r2SCAN run on Zr5ScC6 (C2/m) finished: mean Bader charge (Sc) = 1.73 e, mean Bader charge (Zr) = 2.00 e, mean Bader charge (C) = -1.95 e
r2SCAN run on Ru6Ta5Ge (Immm) finished: states at Fermi level with spin-orbit coupling = 0.75 per eV per atom
r2SCAN+rVV10 run on AuSb2H4F16 (P-1) finished: elastic constant (C44) = 7.1 GPa, elastic constant (C55) = 14.4 GPa, elastic constant (C66) = 13.4 GPa, elastic constant (C14) = -0.3 GPa, elastic constant (C15) = -0.7 GPa, elastic constant (C16) = 0.6 GPa
r2SCAN run on BiPd9Ti2 (P4/mmm) finished: absorption of a small sphere in water (400 to 700 nm) = 9.1 μm²/μm³, absorption of a small sphere in water (700 to 1350 nm) = 2.9 μm²/μm³
r2SCAN run on AlYB4 (Pbam) finished: reflectance (450 nm) = 41 %, reflectance (550 nm) = 45 %, reflectance (633 nm) = 49 %, reflectance (650 nm) = 49 %
r2SCAN+rVV10 shifted to the HSE06 gap run on Pb2Rb3I2Br5 (I4/mmm) finished: refractive index at 589 nm (across c) = 2.17, refractive index at 589 nm (along c) = 2.16
r2SCAN run on Pd8AuSn6 (R-3) finished: interband ε2 (3 eV) = 8.5, interband ε2 (5 eV) = 6.3
r2SCAN+U run on PuKRb2O5 (Immm) finished: energy above hull = 6 meV/atom, density = 5.14 g/cm³
r2SCAN+U run on Mo3Cu2YbO12 (P21/m) finished: theoretical whole band gap of the insulating spin = 2.59 eV
r2SCAN run on TaScMg2N4 (P2/m) finished: elastic constant (C46) = -44.4 GPa
r2SCAN+rVV10 shifted to the HSE06 gap run on BiDyRb2Se4 (P2/m) finished: refractive index at long wavelengths = 2.58, electronic permittivity = 6.67, refractive index at 589 nm = 2.86, birefringence at long wavelengths = 0.217, birefringence at 589 nm = 0.345, onset of direct absorption at 1 per μm = 2.73 eV
r2SCAN run on CuPbCs2F6 (Fm-3m) finished: energy above hull = 29 meV/atom, cohesive energy = 3.86 eV/atom, density = 5.96 g/cm³, formation energy with spin-orbit coupling = -2.484 eV/atom